DFT results

[PET-MAD-S 1.6 (machine-learned potential)] monoclinic ordered Ti2Mg0.75Cd0.25 [C2/m, no. 12]: shear modulus (Hill average) = 34.11 GPa, Young's modulus (Hill average) = 89.49 GPa, highest zone-centre vibration of the computed cell = 323.4 cm⁻¹, energy of mixing from Ti2Mg and Ti2Cd in the I4/mmm structure = -15.56 meV/atom, Poisson's ratio (Hill average) = 0.312, longitudinal speed of sound in a polycrystal = 5.434 km/s